PET-OMat-S (machine-learned potential) run on GaAlBP3 (space group P63mc, No. 186) (remark: doubtful: it includes the strain energy of another functional's geometry) finished: E_form = 0.10 eV atom⁻¹